Calculated properties

crystal  system  method  remark  result
Ru(EtCp)2 adsorbed on α-cristobalite SiO2(101) with 2.4 OSiMe3 and 2.4 OH per nm²  coverage 0.61 × 10¹⁴ cm⁻², molecular state  ωB97M-V//r2SCAN+rVV10  not checked against measurements; one of several forms of this termination  E_ads (negative for stable adsorption) -0.75 eV
CH3F on Ru(0001) bearing a (2×2) quarter layer of O at hcp sites  coverage 0.99 × 10¹⁴ cm⁻², molecular state  r2SCAN+rVV10  not checked against measurements  E_ads (negative for stable adsorption) -0.62 eV
2,2,6,6-tetramethyl-3,5-heptanedione (enol) adsorbed on Si0.5Ge0.5(100)-(2×1), with one H on each dimer atom  coverage 0.41 per nm², intact  HSE06-D3//r2SCAN+rVV10  not checked against measurements; one random arrangement of the alloy; at best metastable, as a reacted form is lower in r2SCAN+rVV10  E_ads (negative for stable adsorption) -0.64 eV
adsorbed N2H4 on amorphous HfO2 at an OH coverage of 6.7 groups per nm²  coverage 0.84 × 10¹⁴ cm⁻², molecular state  rev-vdW-DF2//r2SCAN+rVV10  not checked against measurements; one small patch, and a learned potential made the glass  E_ads (negative for stable adsorption) -1.28 eV
I2 adsorbed on Si-terminated tetragonal MoSi2(112)  -  rev-vdW-DF2  this method missed its lab check  adsorption energy (negative values indicate binding) -1.27 eV; ΔE_form (ref. HI(g) and H2(g)) -1.25 eV
pyridine adsorbed on β-Si3N4(0001) with 6.0 NH2 and 6.0 NH per nm²  coverage 0.67 × 10¹⁴ cm⁻², molecular state  r2SCAN+rVV10  not checked against measurements  E_ads (negative for stable adsorption) -0.42 eV
NF3 adsorbed on TiN(111), with a full layer of NH in the places of the next N  coverage 1.08 per nm², intact  rev-vdW-DF2  not checked against measurements; an idealized termination; at best metastable, as a reacted form is lower in r2SCAN+rVV10  E_ads (negative for stable adsorption) -0.15 eV
InMe3 adsorbed on Si(100)-(2×1), with one Cl on each dimer atom  coverage 0.85 × 10¹⁴ cm⁻², molecular state  rev-vdW-DF2//r2SCAN+rVV10  not checked against measurements; at best metastable, as a reacted form is lower in r2SCAN+rVV10  E_ads (negative for stable adsorption) -0.36 eV
GeH4 on AlN(0001) with the top Al atoms 75% NH2- and 25% NH3-covered  coverage 1.00 × 10¹⁴ cm⁻², molecular state  r2SCAN+rVV10  not checked against measurements; the slab has an unscreened polarization field  E_ads (negative for stable adsorption) -0.22 eV
AlMe3 adsorbed on Pt(111), with a quarter layer of O in fcc hollows (2×2)  coverage 0.94 × 10¹⁴ cm⁻², molecular state  vdW-DF2  not checked against measurements; counts from the monomer, though the vapour can be largely dimers; at best metastable, as a reacted form is lower in r2SCAN+rVV10  E_ads (negative for stable adsorption) -0.57 eV
SiO adsorbed on Si-terminated PtSi(011) (axes b < a < c)  -  r2SCAN+rVV10//rev-vdW-DF2  the same calculation in rev-vdW-DF2 missed its lab check  adsorption energy (negative values indicate binding) -2.98 eV; E_f [H2O(g)/SiH4(g)/H2(g) reference] -1.22 eV
CH3CH2CH2CH3 adsorbed on Ru/Si-terminated CsCl-type RuSi(110)  -  rev-vdW-DF2  this method missed its lab check  adsorption energy (negative values indicate binding) -0.46 eV; ΔE_form (ref. CH4(g) and H2(g)) 1.50 eV
EtI adsorbed on hydroxylated monoclinic ZrO2(-111), with 4.5 bridging OH per nm²  coverage 0.75 per nm², intact  HSE06-D3//r2SCAN+rVV10  not checked against measurements  E_ads (negative for stable adsorption) -0.91 eV
CH2CO adsorbate on Mo(321)  -  RPBE//rev-vdW-DF2  the same calculation in rev-vdW-DF2 missed its lab check  adsorption energy (negative values indicate binding) -1.93 eV; E_f [CH4(g)/H2O(g)/H2(g) reference] 2.02 eV
ZnEt2 adsorbed on amorphous Al2O3 with 7.2 OH per nm²  coverage 0.45 × 10¹⁴ cm⁻², molecular state  ωB97M-V//r2SCAN+rVV10  not checked against measurements; one small patch, and a learned potential made the glass; the surface is metastable, as it has a lower form; at best metastable, as a reacted form is lower in r2SCAN+rVV10  E_ads (negative for stable adsorption) -1.12 eV
B2H6 adsorbed on Ge(100)-(2×1), with one H on each dimer atom  coverage 0.78 per nm², intact  r2SCAN+rVV10  not checked against measurements  E_ads (negative for stable adsorption) -0.20 eV